Calculated properties

* Zr at the Σ5 (001) twist grain boundary in fcc Cu, substituting on the most compressed Cu site, one solute atom per 0.64 nm²: r2SCAN meta-GGA (remark: this method missed its lab check) energy change on moving the solute from a substitutional site in bulk Cu to the segregation site -0.86 eV
* Al at the coherent interface of Cu(111) with two sheets of h-BN, one solute atom per 0.66 nm², matched at 1:1 surface cells, rotated by 0°, BN strained by 0.7% and 0.7%: RPBE+D4 (remark: not checked against measurements; an idealized interface, with no sites tried inside the BN) solute segregation energy to the lowest-energy site from a substitutional site in bulk Cu (negative if bound) -0.07 eV